At the r2SCAN meta-GGA level, SrTbCuSe3 in Cmcm shows an electron mass (along a) of 0.34 m_e, an electron mass (along b) of 0.96 m_e and an electron mass (along c) of 1.0 m_e.
At the r2SCAN meta-GGA level, cadmium germanium phosphide chalcopyrite shows a mean Bader basin volume (Cd) of 21.2 Å³, a mean Bader basin volume (Ge) of 16.9 Å³ and a mean Bader basin volume (P) of 25.9 Å³.
At the r2SCAN+rVV10 level, Al3La6Se14 in P3 shows a plasma frequency of 1.05 eV, a rms Fermi velocity of 1.80 ×10⁵ m/s, a resistivity times mean free path of 87.4 ×10⁻¹⁶ Ω m², a lowest plasma frequency of 0.85 eV, a highest plasma frequency of 1.36 eV and a resistivity times mean free path along best axis of 52.9 ×10⁻¹⁶ Ω m².
At the r2SCAN meta-GGA level, PuCaGe2O7 in C2 shows a volume of 14 Å³/atom.
At the r2SCAN+U+rVV10 level, WRb3Cl7 in P4/mbm shows a formation energy of -1.7 eV/atom.
According to r2SCAN meta-GGA, Sn2Ni2Sr in C2/m (remark: elastically unstable) has an elastic constant (C46) of -31.8 GPa.
At the r2SCAN+rVV10 level, Ag2CsBr2F in P2_1/m shows a field gradient Vzz (Cs) of -4.31 ×10²¹ V/m², a field gradient's asymmetry (Cs) of 1, a quadrupole coupling size (Cs) of 0.357 MHz, a highest NQR line (Cs) of 0.068 MHz, a field gradient Vzz (Ag) of 7.10 ×10²¹ V/m² and a field gradient's asymmetry (Ag) of 0.49.
At the r2SCAN+rVV10 level, ScZnCsTe2Se in Cmcm shows a mean Bader charge (Cs) of 0.78 e, a mean Bader charge (Zn) of 0.64 e, a mean Bader charge (Sc) of 1.75 e, a mean Bader charge (Te) of -1.03 e and a mean Bader charge (Se) of -1.10 e.